DFT results

Compound, Symmetry, Case, Method, Work function Φ [eV]
BaMg3Ge2, C2/m, "(001) surface, ending in Mg over Ba", DFT-r2SCAN, 2.31
Y4GeN3 (10-10) surface, "P63/mmc, hexagonal", "Y2GeN2-terminated, with Y4N2 beneath", DFT-r2SCAN, 3.54
V7Sn, I4/mmm, "(101) surface, ending in half a plane of Sn over V", DFT-r2SCAN, 4.31
Zr2V3Ru, P63/mmc, "(0001) surface, ending in Zr over 3 V", DFT-r2SCAN, 2.97
PtRhMg2 (111) surface, "Fm-3m, cubic", "Rh-terminated, with Mg beneath", DFT-r2SCAN, 4.41
cubic perovskite VBaO3 (100) surface, -, "BaO-terminated, with VO2 beneath", DFT-r2SCAN, 1.16
InAuTi (100) surface, "F-43m, cubic", "Au-terminated, with TiIn beneath", DFT-r2SCAN, 4.44
MnYBa3S6 (10-11) surface, "R-3c, rhombohedral", "S-terminated, with Mn beneath", r2SCAN+rVV10, 5.32
Ti3O2 (10-10) surface, "R-3c, rhombohedral", "Ti3O2-terminated, with Ti3O2 beneath", DFT-r2SCAN, 3.46
Ga2Ti6O (111) surface, "Fm-3m, cubic", "terminated by a half layer of O, with Ti3Ga beneath", DFT-r2SCAN, 4.33
Sc3Pt2Ga4, C2/m, "(010) surface, ending in Sc3Pt2Ga4 over Sc3Pt2Ga4", DFT-r2SCAN, 4.43
LaNi2Al3, Cmcm, "(111) surface, ending in La over Ni", DFT-r2SCAN, 3.36